DFT results

Calculations on Na3Sc2InO6 (C2/m) with r²SCAN yield an electrons per atom (filled shells, Sc 3d) of 1.2, a band centre from the valence band top (filled shells, Sc 3d) of -1.99 eV, an electrons per atom (filled shells, In 5s) of 0.6, a band centre from the valence band top (filled shells, In 5s) of -5.02 eV, an electrons per atom (filled shells, In 5p) of 0.7 and a band centre from the valence band top (filled shells, In 5p) of -2.64 eV.
Calculations on Ca3Cu (P4/mmm) with r²SCAN yield an electrons per atom (filled shells, Cu 3d) of 9.9 and a band centre from the Fermi level (filled shells, Cu 3d) of -2.79 eV.
Calculations on Ba6PdAg2Au (P2_1/c) with r²SCAN yield an electrons per atom (filled shells, Ba 5p) of 6.0, a band centre from the Fermi level (filled shells, Ba 5p) of -14.43 eV, an electrons per atom (filled shells, Pd 4d) of 9.7, a band centre from the Fermi level (filled shells, Pd 4d) of -3.01 eV, an electrons per atom (filled shells, Ag 4d) of 9.9 and a band centre from the Fermi level (filled shells, Ag 4d) of -4.78 eV.
Calculations on Y6Sb3PSe2 (C2/m) with r2SCAN+rVV10 yield an electrons per atom (filled shells, Y 4d) of 2.0, an electrons per atom (filled shells, Sb 5s) of 1.5, a band centre from the Fermi level (filled shells, Sb 5s) of -9.71 eV, an electrons per atom (filled shells, Sb 5p) of 3.9, a band centre from the Fermi level (filled shells, Sb 5p) of -2.77 eV and an electrons per atom (filled shells, P 3p) of 4.0.
Calculations on Cr4Zr3NbF24 (Pm) with r2SCAN+U yield an electrons per atom (filled shells, F 2p) of 5.6 and a band centre from the valence band top (filled shells, F 2p) of -6.67 eV.
With r²SCAN, we obtain for BaAg3 (R-3m) an electrons per atom (filled shells, Ba 5p) of 6.0, a band centre from the Fermi level (filled shells, Ba 5p) of -14.19 eV, an electrons per atom (filled shells, Ag 4d) of 9.9 and a band centre from the Fermi level (filled shells, Ag 4d) of -4.74 eV.
Calculations on YCrNpO6 (P-31c) with r2SCAN+U yield an electrons per atom (filled shells, Np 5f) of 3.5, a band centre from the valence band top (filled shells, Np 5f) of -2.17 eV, an electrons per atom (filled shells, O 2p) of 4.7 and a band centre from the valence band top (filled shells, O 2p) of -3.15 eV.
With r2SCAN+rVV10, we obtain for LaSb3S6 (P2_1/m) an electrons per atom (filled shells, La 5d) of 1.8, an electrons per atom (filled shells, La 4f) of 0.2, a band centre from the valence band top (filled shells, La 4f) of -1.73 eV, an electrons per atom (filled shells, Sb 5s) of 1.9, a band centre from the valence band top (filled shells, Sb 5s) of -8.24 eV and an electrons per atom (filled shells, Sb 5p) of 2.4.